First-principles data

Q: What does HSE06+SOC give for monoclinic AgZn2GaSe4 (space group No. 6)?
A: The equilibrium electron-hole pair density of the undoped crystal at 300 K is 1.4e+14 cm⁻³, the equilibrium electron-hole pair density of the undoped crystal at 600 K is 8.1e+16 cm⁻³ and the equilibrium electron-hole pair density of the undoped crystal at 900 K is 9.5e+17 cm⁻³.

Task: estimate the r²SCAN result for orthorhombic YPdAs (space group No. 62) (calculated at 600 K) (remark: metallic, and in good metals electrons carry most of the heat; the lattice part leaves out scattering by electrons, so may be too high).
Answer: single-grain lattice thermal conductivity κl (a axis, 100 nm grain) 0.78 W/(m K), lattice thermal conductivity along the b axis within a single 100 nm grain 1.1 W/(m K) and lattice thermal conductivity κL of an individual 100 nm crystallite along the c axis 0.79 W/(m K)

Task: estimate the r²SCAN result for K4CaUSi4O14 (space group P-4n2) (remark: has imaginary modes; without LO-TO splitting).
Answer: highest phonon wavenumber at q = 0 (without LO–TO splitting) 1110 cm^-1

Task: estimate the r²SCAN result for monoclinic Mg3Ta2O8 (space group No. 15).
Answer: wavenumber shift per unit pressure of the highest-lying mode 5.7 cm-1/GPa, mode Grüneisen parameter of the highest-frequency phonon 0.73, minimum mode Grüneisen parameter for frequencies at or above 50 cm-1 -3.2 and bulk modulus 106 GPa

Task: estimate the r2SCAN+rVV10 and r2SCAN result for AgAlGeSe4 (space group I-4).
Answer: square of the largest thickness-shear coupling factor k 1.0 %, highest transverse thin-film piezoelectric coefficient e31,f 0.15 C/m² and max. energy harvesting FoM 0.29 GPa

Task: estimate the r2SCAN+rVV10 result for tetragonal Ba4PdP2 (space group No. 122) (calculated at 300 K).
Answer: phonon frequency below which 50% of the heat is carried for a grain size of 100 nm 35 cm^-1 and phonon frequency below which 90% of the heat is carried for a grain size of 100 nm 92 cm^-1

Task: estimate the r2SCAN+U result for triclinic MnNbO3 (space group No. 2).
Answer: root-mean-square displacement of Mn along one axis at 298 K 0.080 Å, root-mean-square displacement of Nb along one axis at 298 K 0.062 Å and root-mean-square displacement of O along one axis at 298 K 0.080 Å

Task: estimate the r2SCAN+SOC result for conduction electrons in orthorhombic Sr2MgSb2 (space group No. 36).
Answer: maximum PF/τ at 300 K 4.4 ×10¹⁰ W/(m K² s), maximum PF/τ at 600 K 13 ×10¹⁰ W/(m K² s) and maximum PF/τ at 900 K 23 ×10¹⁰ W/(m K² s)

Task: estimate the r2SCAN+U and HSE06 result for monoclinic Ca3Co2O6 (space group No. 15).
Answer: frequency of the highest polar LO mode 672 cm^-1

Q: What does r²SCAN give for monoclinic LiSmO2 (space group No. 14)?
A: The NN Li–O separation is 1.88 Å and the NN Sm–O separation is 2.34 Å.

When BiPtTe (pyrite type) is measured, the superconducting temperature is 1.15 K.
Q: What does r²SCAN give for maslovite (BiPtTe)?
A: The λ is 0.44, the proportion of the total e-ph coupling strength λ carried by the three lowest-lying branches is 16 %, the superconducting Tc is 0.34 K, the superconducting critical temperature Tc (anisotropic calculation) is 0.41 K, the Tc^McMillan is 0.39 K and the superconducting transition temperature from the Allen–Dynes formula is 0.40 K.

Task: estimate the r²SCAN result for rhombohedral ScIn(BO3)2 (space group No. 148) (calculated at 600 K).
Answer: phonon frequency below which 50% of the heat is carried for a grain size of 100 nm 110 cm^-1 and phonon frequency below which 90% of the heat is carried for a grain size of 100 nm 285 cm^-1

Task: estimate the r²SCAN result for hexagonal YInO3 (space group No. 185) (calculated at 600 K).
Answer: third- to second-order force ratio F3/F2 in percent at classical thermal displacements 23, 4ph percentage of the scattering rate of heat-carrying modes 6 and percentage contribution of tunneling to thermal conductivity 12

Q: What does r2SCAN+U give for tetragonal Na2CoP2O7 (remark: has imaginary modes)?
A: The wavenumber of the most imaginary phonon mode is -105 cm^-1 and the maximum phonon frequency is 1232 cm^-1.

Task: estimate the r²SCAN result for rhombohedral Lu2(CN2)3 (space group No. 155).
Answer: Fröhlich polaron constant α of conduction electrons 3.71, electron-polaron binding energy Eb 224 meV, valence-band Fröhlich constant 2.77, hole polaron binding energy 164 meV, polaron mass for holes 2.1 mₑ and average LO phonon energy 58 meV

Q: What does r²SCAN give for rhombohedral NaSr3TaO6 (space group No. 167)?
A: The average vibrational frequency of the sodium atoms is 227 cm^-1, the average vibrational frequency of the strontium atoms is 143 cm^-1, the average vibrational frequency of the tantalum atoms is 178 cm^-1 and the average vibrational frequency of the oxygen atoms is 383 cm^-1.

Q: What does r²SCAN give for tetragonal Ag2AlBSe4 (space group No. 82)?
A: The average vibrational frequency of the silver atoms is 73 cm^-1, the average vibrational frequency of the aluminum atoms is 307 cm^-1, the average vibrational frequency of the boron atoms is 517 cm^-1 and the average vibrational frequency of the selenium atoms is 162 cm^-1.

Task: estimate the r²SCAN result for ScPt2Si (space group Cmcm).
Answer: root-mean-square displacement of Sc along one axis at 298 K 0.077 Å, root-mean-square displacement of Pt along one axis at 298 K 0.073 Å and root-mean-square displacement of Si along one axis at 298 K 0.070 Å

Task: estimate the r2SCAN+rVV10 result for trigonal Mo2Se3S (space group No. 156).
Answer: mean linear CTE at 300 K 7.9 ×10⁻⁶ K⁻¹, mean coefficient of linear thermal expansion from 300 to 1000 K 8.3 ×10⁻⁶ K⁻¹, full-QHA average linear expansion coefficient α at 300 K 8.3 ×10⁻⁶ K⁻¹, thermodynamic Gruneisen parameter (300 K) 0.49, thermal pressure slope αV·KT at 300 K 0.90 MPa/K and relative volume increase due to zero-point motion 0.32 % of volume

Task: estimate the r2SCAN+SOC result for free holes in monoclinic SrO2 (space group No. 15).
Answer: maximum PF/τ at 300 K 31 ×10¹⁰ W/(m K² s), maximum PF/τ at 600 K 41 ×10¹⁰ W/(m K² s) and maximum PF/τ at 900 K 40 ×10¹⁰ W/(m K² s)

Q: What does r2SCAN+rVV10 give for monoclinic CrNbS5 (space group No. 11) (calculated at 600 K)?
A: The phonon frequency at which cumulative κ_lat reaches 50% of the total is 68 cm^-1 and the phonon frequency at which cumulative κ_lat reaches 90% of the total is 151 cm^-1.

Q: What does r2SCAN+SOC give for conduction electrons in tetragonal AgCuCdSnSe4 (space group No. 82) (remark: The undoped crystal's own electrons and holes change the coefficient by 10 μV/K or more up to 10¹⁸ per cm³ at 300 K, up to 10¹⁹ at 600 K and up to 10¹⁹ at 900 K, and the second set's often at heavier doping and lower temperature too. Those values hang on the gap, and on giving electrons and holes the same relaxation time. r2SCAN usually makes a gap too narrow. HSE06 gives these bands a gap of 0.56 eV)?
A: The Seebeck coefficient at 300 K and a carrier concentration of 1e+18 cm⁻³ is -85 uV/K and the Seebeck coefficient at 300 K and a carrier concentration of 1e+19 cm⁻³ is -51 uV/K.

In experiments on Sr2P2O7 (Pnma), the static permittivity is 7.1 (α, ceramic, at microwave frequency).
Task: estimate the r²SCAN result for α-Sr2P2O7.
Answer: εs 9

Task: estimate the r2SCAN+SOC result for conduction electrons in tetragonal TlS (space group No. 140) (remark: The undoped crystal's own electrons and holes change the coefficient by 10 μV/K or more up to 10¹⁸ per cm³ at 600 K and up to 10¹⁹ at 900 K, and the second set's often at heavier doping and lower temperature too. Those values hang on the gap, and on giving electrons and holes the same relaxation time. r2SCAN usually makes a gap too narrow. HSE06 gives these bands a gap of 1.04 eV).
Answer: maximum S²σ/τ at 300 K for abs(S) ≥ 100 μV/K 9.8 ×10¹⁰ W/(m K² s) and maximum S²σ/τ at 600 K for abs(S) ≥ 100 μV/K 32 ×10¹⁰ W/(m K² s)

Q: What does r2SCAN+SOC give for conduction electrons in 3R-GaSe?
A: The Seebeck coefficient at 900 K and a carrier concentration of 1e+18 cm⁻³ is -682 uV/K, the Seebeck coefficient at 900 K and a carrier concentration of 1e+19 cm⁻³ is -485 uV/K, the Seebeck coefficient at 900 K and a carrier concentration of 1e+20 cm⁻³ is -292 uV/K and the Seebeck coefficient at 900 K and a carrier concentration of 1e+21 cm⁻³ is -122 uV/K.

Q: What does r²SCAN give for monoclinic MgBe2Se3 (space group No. 9) (remark: signs depend on the cell's orientation)?
A: The piezoelectric modulus e31 is -0.05 C/m², the piezoelectric modulus e32 is -0.02 C/m², the piezoelectric modulus e33 is -0.02 C/m² and the piezoelectric modulus e35 is -0.04 C/m².

Q: What does r²SCAN give for hexagonal TaGe2 (space group No. 180)?
A: The plasma energy ħω_p along a is 3.9 eV and the c-axis plasma frequency is 3.9 eV.

Task: estimate the r²SCAN result for cubic Zr3Zn3N (space group No. 227) (calculated at 600 K) (remark: metallic, and in good metals electrons carry most of the heat; by r2SCAN, their part is 5.9 W/(m K) at 300 K; the lattice part leaves out scattering by electrons, so may be too high).
Answer: lattice heat conductivity 3.1 W/(m K), κL (isotopically pure) 3.1 W/(m K), lattice thermal conductivity of a polycrystal with 100 nm grains 2.5 W/(m K), lattice thermal diffusivity αL 1.2 mm²/s, isochoric heat capacity Cv 2.56 MJ/(m³ K) and heat-capacity-weighted mean anharmonic linewidth relative to frequency (%) 1.2

Q: What does r2SCAN+rVV10 and HSE06 give for orthorhombic BaSrMnS3 (space group No. 62)?
A: The frequency of the highest polar LO mode is 346 cm^-1.

Task: estimate the r2SCAN+rVV10 result for α-HgS.
Answer: average self-force constant of Hg 119 N/m and average self-force constant of S 125 N/m

Q: What does r2SCAN and r2SCAN+rVV10 give for hexagonal MoSe2 (space group No. 187)?
A: The frequency of the highest polar LO mode is 355 cm^-1.

Q: What does r2SCAN+rVV10 give for orthorhombic K2CuVS4 (space group No. 70)?
A: The root-mean-square displacement of K along one axis at 0 K is 0.067 Å, the root-mean-square displacement of Cu along one axis at 0 K is 0.052 Å, the root-mean-square displacement of V along one axis at 0 K is 0.044 Å and the root-mean-square displacement of S along one axis at 0 K is 0.058 Å.